Simulation summary

α-cristobalite SiO2(101) with 4.9 single silanols per nm², band of the C-C stretch of CH bonded to two C and Hf (the higher in wavenumber of 2 such; 2 modes per cell) at the reacting site before the step O-Hf(C5H5)(OH)2* + H2O → O-Hf(OH)3* + CpH (earlier: HfCp(NMe2)3 binds at O-H and loses NMe2 as HNMe2, then H2O replaces the grafted group's NMe2 with OH, releasing HNMe2 (twice)), 1.6 nm² cell | rev-vdW-DF2 (remark: such values missed their lab check in r2SCAN+rVV10) | intensity-weighted mean harmonic frequency 1356 cm-1